DFT results

According to LDA (VWN), a (101)-oriented BiZr surface (space group P4/nmm, tetragonal) (t_film = 13.4 Å) has a density of states within about 0.2 eV of the Fermi level of 0.697 states/eV per atom. According to HSE, HfMnSb2 (space group P-3m1, trigonal) has a density of states within about 0.2 eV of the Fermi level of 0.298 states/eV per atom, a spin polarisation near the Fermi level of -3.29 % and a largest spin moment on one atom of 4.115 μB. At the GGA-PBEsol level, a (010)-oriented film of AlGa2Mg3 (film thickness ca. 7 Å, Miller indices {001} in the underlying tetragonal lattice, Cd substitution at the outermost Mg positions) shows a density of states within about 0.2 eV of the Fermi level of 0.451 states/eV per atom. According to GGA-PBEsol, a (110)-oriented Al3Ru2 surface (space group I4/mmm, tetragonal) (t_film = 6.5 Å) has a density of states within about 0.2 eV of the Fermi level of 0.599 states/eV per atom. At the DFT-LDA level, a (001)-oriented film of Ni6PdFe2 (thickness: approx. 7 Å, indexing: ordered cell) shows a density of states within about 0.2 eV of the Fermi level of 1.376 states/eV per atom, a spin polarisation near the Fermi level of -72.43 % and a largest spin moment on one atom of 2.817 μB. At the HSE level, a (100)-oriented Nb2ScB4 surface (space group Immm, orthorhombic) (t_film = 7.8 Å) shows a density of states within about 0.2 eV of the Fermi level of 0.363 states/eV per atom. According to r²SCAN, the (11-20) surface of TaW2MoP4 (space group P-6m2) (8.1 Å film) has a density of states within about 0.2 eV of the Fermi level of 0.719 states/eV per atom. At the r²SCAN level, a (010)-oriented AlGa2Ru3 surface (space group Cmmm, orthorhombic) (t_film = 12.7 Å) shows a density of states within about 0.2 eV of the Fermi level of 0.946 states/eV per atom. According to HSE, a (100)-oriented TiWTa2C4 surface (space group I-4m2, tetragonal) (t_film = 11.0 Å) has a density of states within about 0.2 eV of the Fermi level of 0.265 states/eV per atom. According to r²SCAN, the (100) surface of Co4Cu (space group I4/m) (8.2 Å film) has a density of states within about 0.2 eV of the Fermi level of 0.762 states/eV per atom, a spin polarisation near the Fermi level of -60.57 % and a largest spin moment on one atom of 2.103 μB. At the r2SCAN-L level, Nb2Se (space group P4/nmm, tetragonal) shows a density of states within about 0.2 eV of the Fermi level of 0.618 states/eV per atom. According to GGA-PBEsol, a (110)-oriented CuNi2Ru surface (space group P4/mmm, tetragonal) (t_film = 3.6 Å) has a density of states within about 0.2 eV of the Fermi level of 1.237 states/eV per atom. According to HSE, a (001)-oriented Cu5Pt6As surface (space group Immm, orthorhombic) (t_film = 5.9 Å) (remark: doubtful) has a density of states within about 0.2 eV of the Fermi level of 0.346 states/eV per atom. According to GGA-PBEsol, a (111)-oriented GaTi3 surface (space group Pm-3m, cubic) (t_film = 11.5 Å) has a density of states within about 0.2 eV of the Fermi level of 1.467 states/eV per atom. According to r²SCAN, a (11-20)-oriented RuTaGe surface (space group P-6m2, hexagonal) (t_film = 4.3 Å) (remark: doubtful) has a density of states within about 0.2 eV of the Fermi level of 0.995 states/eV per atom. According to r²SCAN, a (11-20)-oriented Au2InSb surface (space group R-3m, rhombohedral) (t_film = 10.4 Å) has a density of states within about 0.2 eV of the Fermi level of 0.496 states/eV per atom. At the GGA-PBEsol level, a (10-10)-oriented Hf6Si2P surface (space group P-62m, hexagonal) (t_film = 6.2 Å) shows a density of states within about 0.2 eV of the Fermi level of 1.165 states/eV per atom. According to r2SCAN+SOC, a (100)-oriented Cu4Au3Rh surface (space group C2/m, monoclinic) (t_film = 4.0 Å) has a density of states within about 0.2 eV of the Fermi level of 0.541 states/eV per atom. According to MS0, Mg3Zn2 (space group Immm) has a density of states within about 0.2 eV of the Fermi level of 0.309 states/eV per atom. At the TASK level, a (100)-oriented NbGeAs surface (space group P4/nmm, tetragonal) (t_film = 10.7 Å) shows a density of states within about 0.2 eV of the Fermi level of 0.450 states/eV per atom. According to GGA-PBEsol, a (110)-oriented SnSe surface (space group I4/mmm, tetragonal) (t_film = 6.0 Å) has a density of states within about 0.2 eV of the Fermi level of 0.117 states/eV per atom. According to GGA-PBEsol, a (11-20)-oriented Zr2MgN surface (space group R3m, rhombohedral) (t_film = 4.9 Å) has a density of states within about 0.2 eV of the Fermi level of 0.990 states/eV per atom. At the HISS level, a (11-20)-oriented AuLaAs surface (space group P3m1, trigonal) (t_film = 6.6 Å) shows a density of states within about 0.2 eV of the Fermi level of 0.320 states/eV per atom. According to r²SCAN, InAgTi (space group C2/m, monoclinic) has a density of states within about 0.2 eV of the Fermi level of 0.447 states/eV per atom, a spin polarisation near the Fermi level of 21.41 % and a largest spin moment on one atom of 0.965 μB. According to HISS, a (100)-oriented Ni4Pt4Co surface (space group I4/mmm, tetragonal) (t_film = 15.8 Å) has a density of states within about 0.2 eV of the Fermi level of 0.254 states/eV per atom, a spin polarisation near the Fermi level of -20.93 % and a largest spin moment on one atom of 2.534 μB. At the DFT-LDA level, a (001)-oriented Zn2Mg surface (space group C2/c, monoclinic) (t_film = 12.1 Å) shows a density of states within about 0.2 eV of the Fermi level of 0.270 states/eV per atom. According to r²SCAN, AuLaSi (space group P-6m2, hexagonal) has a density of states within about 0.2 eV of the Fermi level of 0.615 states/eV per atom and a mean Fermi velocity of 2.918 10⁵ m/s. According to AM05, the (001) surface of Pd2AsSe (space group P21/c) (14.2 Å film) has a density of states within about 0.2 eV of the Fermi level of 0.502 states/eV per atom. According to WC, LaRhGa (space group P4/nmm) has a density of states within about 0.2 eV of the Fermi level of 0.768 states/eV per atom. According to r²SCAN, a (100)-oriented Bi3Sr4Ba2O2 surface (space group I4/mmm, tetragonal) (t_film = 7.6 Å) has a density of states within about 0.2 eV of the Fermi level of 0.613 states/eV per atom. At the DFT-LDA level, a (11-20)-oriented Zn4RhIrSi2 surface (space group P-6m2, hexagonal) (t_film = 8.1 Å) shows a density of states within about 0.2 eV of the Fermi level of 0.296 states/eV per atom. At the r²SCAN level, a (11-20)-oriented Ga3ZnCo4 surface (space group R-3m, rhombohedral) (t_film = 4.0 Å) (remark: doubtful: the cells may be in different spin or electronic states, so their differences needn't come from the stated change) shows a density of states within about 0.2 eV of the Fermi level of 0.581 states/eV per atom.